Computed values

| compound | case | method | remark | net Bader charge of the reacting O atom at the TS [e] | net Bader charge of the reacting H atom at the TS [e] | net Bader charge of the reacting Ru atom at the TS [e] | net Bader charge of the reacting C atom at the TS [e] |
|---|---|---|---|---|---|---|---|
| amorphous SiO2 with 4.1×10¹⁴ OH/cm² | reaction O-H* + Ru(tmm)(CO)3 → O-Ru(CO)3(tmm·H)* (Ru(tmm)(CO)3 = tricarbonyl(trimethylenemethane)ruthenium) at a full inhibitor layer of butanoic acid (bound by nPrCOOH + OH* → C4H7O2* + H2O; 3.4 per nm²), slab cell with a surface area of 1.45 nm² | r2SCAN+rVV10 | an unconfirmed saddle; one patch of a glass that a learned potential made; the slab has a lower form | -1.53 | 0.27 | 0.95 | -0.20 |